Computed values

When a monoclinic Sc$_{3}$Zn$_{7}$Ga$_{2}$(1 0 0) slab (space group C2/m) (thickness t = 8.5 Å) is calculated with HSE06 (remark: doubtful: it includes the strain energy of another functional's geometry), the γ$_{surf}$ is 1.07 J/m2.
When monoclinic Nb$_{5}$V (space group C2/m) is calculated with PBEsol, the elastic Debye temperature θ$_{D}$ is 239.4 K.
When neutral antisite Zr on the Y sublattice in hexagonal YZrB$_{4}$ (space group P6/mmm) (supercell size: 24 atoms, reference: pure elements) is calculated with r²SCAN, the energy of formation is -1.07 eV.
We ran r2SCAN+D3(BJ) on a two-dimensional structure of triclinic antimony monophosphide (space group P$\bar{1}$) (thickness of 4 layers) (remark: doubtful) and found that its vacuum work function is 4.54 eV.